First-principles data

Co2CdF6 (P-31m), (10-11) face, t_film = 13.2 Å; r2SCAN; magnetic moment: 0.67 Bohr magnetons per atom